When the P_As defect in tetragonal InAsS4 (I-4) (1 out of 5) is calculated with DFT-r2SCAN, the calculated widest gap near the Fermi level is 2.312 eV and the calculated gap between filled and empty levels is 2.312 eV.